Simulation summary

1. B at the Σ13 (431)[-111] symmetric tilt grain boundary in bcc Mo, most stable site, one solute atom per 1.01 nm²: r²SCAN minimum B-Mo distance from the solute 2.18 angstrom, net Bader charge of the B solute -1.01 e, volume of the Voronoi polyhedron around the B solute 11.5 Å3